Calculated properties

intermetallic Sc₂Au [P6̄2m, hexagonal] / r²SCAN / reflection dip wavelength λ_dip 540 nm / reflectance R(λ_dip) 39 %